Calculated properties

Q: What does r2SCAN+rVV10 give for tungsten(110) (Im-3m)/hafnium oxide (100) (P4<sub>2</sub>/nmc), fit 2 (remark: this method failed a lab check: work of separation)?
A: The separation work is 2.00 J/m².

Task: estimate the r2SCAN+rVV10 with HSE06 band edges result for lanthanum chromite (001) (Pnma) on lanthanum aluminate (110) (Pm-3m).
Answer: valence band discontinuity ΔE<sub>v</sub> (positive if higher in the film) 0.950 eV and conduction band discontinuity ΔE<sub>c</sub> (positive if higher in the film) 0.488 eV